DFT results

Crystal & Case & Method & Remark & Electron Schottky barrier shift (positive if the effective work function rises) [eV] \\
\hline
Mg substituting for Hf in amorphous HfO$_{2}$ sandwiched between Ru(0001) electrodes & 2.9 Å from the electrode's outer plane at interface 1, at a site bonded to 5 O + 3 Ru, 10.5×10¹³ per cm² & LAK & one site in one model; includes a wider rearrangement of the stack; another form of the defect shifts it differently; only its sign was checked against measurements & 0.55 \\
Ti substituting for Al in amorphous Al$_{2}$O$_{3}$ sandwiched between Ru(0001) electrodes & 2.3 Å from the electrode's outer plane at interface 1, at a site bonded to 3 O + 2 Ru, 10.5×10¹³ per cm² & LAK & one site in one model; another form of the defect shifts it differently; only its sign was checked against measurements & -0.15 \\
Si_Hf in the TiN(001)/a-HfO$_{2}$/TiN(001) stack & 3.1 Å from the electrode's outer plane at interface 1, in the amorphous HfO2, at a site bonded to 1 N + 5 O, 8.6×10¹³ per cm² & LAK & one site in one model; the defect moves or rebonds away from this site; includes a wider rearrangement of the stack; only its sign was checked against measurements & -0.11 \\